Simulation summary

hydrogenated a-C containing 36 atom % H (C96H54 supercell), reaction C=C + HBr → C(Br)-CH of one molecule with one C=C bond, at one 1.37 Å bond picked for a low product, with the attacked C bonded to 1 H and 2 C, and the double bond's other C to 3 C at angles of 108° and 127° to the bond, with the molecule beside it, before it reacts by r²SCAN+rVV10 (remark: the glass is a bond-switching model; other bonds change too; the molecule is no longer intact at the start) → Bader charge of the attacked C -0.08 e, Bader charge of the double bond's other C 0.03 e, Bader charge of the molecule's Br -0.76 e, Bader charge of the transferred H 0.13 e